First-principles data

| crystal | symmetry | functional | bulk modulus [GPa] |
|---|---|---|---|
| MgY8S4 | I4/m | PBEsol | 61 |